DFT results

DFT-r2SCAN predicts that Pt$_{3}$Au$_{2}$Ga$_{2}$ [R$\bar{3}$m] has a shortest Pt–Ga distance of 2.50 angstrom and a shortest Pt–Au distance of 2.81 angstrom.

r2SCAN+U gives Cs4PuBr6 [Cmce] a shortest Pu–Br distance of 3.04 angstrom and a shortest Cs–Br distance of 3.59 angstrom.